At the HSE06 on r²SCAN geometries level, an O atom (bonded to 2 Ga; 3.96 Å from the defect) at interstitial H (charge +1; as a hydroxyl; nearest metals Ga at 2.5 Å, Ga at 2.5 Å, Ga at 2.8 Å, Ga at 2.9 Å and Ga at 3.2 Å) in amorphous Ga2O3 (remark: such values missed their lab check; a learned potential made the glass; includes a lasting rearrangement of the glass; the sign means little, as η is near 1) shows an oxygen-17 quadrupolar coupling C_Q of -5.77 MHz.

According to r2SCAN, an O atom (bonded to 2 In and 1 Zn at 1.89 to 2.08 Å) in amorphous In-Ga-Zn oxide (In:Ga:Zn = 2:1:3) (defect-free, quenched sample 6) (remark: such values missed their lab check; a learned potential made the glass) has an oxygen-17 quadrupolar coupling C_Q of 4.78 MHz and a η (EFG) of 0.57.

At the HSE06 on r²SCAN geometries level, an O atom (bonded to 3 In; 3.38 Å from the defect) at interstitial H (charge -1; as H on metal; nearest metals Ga at 1.6 Å, In at 2.3 Å, In at 2.9 Å, In at 3.5 Å and In at 3.6 Å) in amorphous InGaO_x (In/Ga = 2/1) (remark: such values missed their lab check; a learned potential made the glass; usually not the lowest form at this charge; includes a lasting rearrangement of the glass) shows an oxygen-17 quadrupolar coupling C_Q of 3.94 MHz.

According to r2SCAN, an O atom (bonded to 4 In; 3.35 Å from the defect) at an O vacancy holding two H (charge +2; as one H on metal and a hydroxyl; the missing O was bonded to 1 In and 3 Zn; nearest metals Zn at 1.7 Å, In at 1.9 Å, Zn at 2.2 Å, Zn at 2.7 Å and In at 3.3 Å) in amorphous InZnO_x (In/Zn = 1/2) (remark: such values missed their lab check; a learned potential made the glass) has an oxygen-17 quadrupolar coupling C_Q of -2.90 MHz and a η (EFG) of 0.45.

At the r2SCAN level, an O atom (bonded to 4 Zn at 1.93 to 2.10 Å) in amorphous InZnO_x (In/Zn = 1/5) (defect-free quenched configuration #6) (remark: such values missed their lab check; a learned potential made the glass) shows an oxygen-17 quadrupolar coupling C_Q of -2.52 MHz and a η (EFG) of 0.75.

According to r2SCAN, an O atom (bonded to 3 Ga at 1.86 to 1.90 Å) in amorphous GaZnO_x (Ga/Zn = 5/1) (defect-free quenched configuration #5) (remark: such values missed their lab check; a learned potential made the glass) has an oxygen-17 quadrupolar coupling C_Q of 6.23 MHz and a η (EFG) of 0.33.

According to LAK on r²SCAN geometries, an O atom (bonded to 1 In and 3 Zn; 3.13 Å from the defect) at an O vacancy (charge 0; the missing O was bonded to 1 In and 3 Zn; nearest metals Zn at 1.5 Å, Zn at 1.5 Å, In at 2.1 Å, Zn at 2.5 Å and Zn at 3.0 Å) in amorphous InZnO_x (In/Zn = 1/3) (remark: such values missed their lab check; a learned potential made the glass; it may ionize in a larger cell) has an oxygen-17 quadrupolar coupling C_Q of 2.01 MHz.

According to LAK on r²SCAN geometries, an O atom (neighbours Zn at 1.91 Å (which has 4 O), In at 2.09 Å (5 O), In at 2.11 Å (5 O); 2.46 Å from the defect) at an O vacancy (charge 0; the missing O was bonded to 2 In and 1 Ga; nearest metals Ga at 1.5 Å, In at 1.7 Å, In at 2.5 Å, Ga at 2.8 Å and Zn at 3.1 Å) in a-InGaZnO (In:Ga:Zn = 2:3:1) (remark: such values missed their lab check; a learned potential made the glass) has an oxygen-17 quadrupolar coupling C_Q of 4.59 MHz and a η (EFG) of 0.45.

At the HSE06 on r²SCAN geometries level, an O atom (bonded to 2 Ga and 1 Zn at 1.83 to 1.99 Å) (the higher in coupling of 2 such) in a-InGaZnO (In:Ga:Zn = 1:4:1) (defect-free quenched configuration #7) (remark: such values missed their lab check; a learned potential made the glass) shows an oxygen-17 quadrupolar coupling C_Q of 6.47 MHz.

At the r2SCAN level, an O atom (bonded to 4 In; 3.61 Å from the defect) at an O vacancy holding one H (charge +1; as H on metal; the missing O was bonded to 3 In; nearest metals In at 2.1 Å, In at 2.3 Å, In at 2.5 Å, In at 3.1 Å and In at 3.2 Å) in a-InGaZnO (In:Ga:Zn = 4:1:1) (remark: such values missed their lab check; a learned potential made the glass) shows an oxygen-17 quadrupolar coupling C_Q of -2.36 MHz and a η (EFG) of 0.77.

At the r2SCAN level, an O atom (bonded to 3 Ga; to 4 Ga without the defect; 1.79 Å from the defect) at an O vacancy with one H 2.9 Å away (charge -1; as H on metal; the missing O was bonded to 4 Ga; the metals nearest to the vacant site are Ga at 1.4 Å, Ga at 1.5 Å, Ga at 2.4 Å, Ga at 3.5 Å and Ga at 3.8 Å) in amorphous InGaO_x (In/Ga = 1/5) (remark: such values missed their lab check; a learned potential made the glass; metals trap two of the electrons, and in HSE06 such forms are almost never as stable as charge +1) shows an oxygen-17 quadrupolar coupling C_Q of 4.63 MHz and a η (EFG) of 0.22.

At the HSE06 on r²SCAN geometries level, an O atom (bonded to 3 In; 3.11 Å from the defect) at an O vacancy holding two H (charge +2; as one H on metal and a hydroxyl; the missing O was bonded to 2 In and 1 Ga; nearest metals Ga at 1.8 Å, In at 2.3 Å, In at 2.4 Å, Zn at 3.4 Å and Zn at 3.7 Å) in a-InGaZnO (In:Ga:Zn = 5:1:6) (remark: such values missed their lab check; a learned potential made the glass) shows an oxygen-17 quadrupolar coupling C_Q of 5.75 MHz.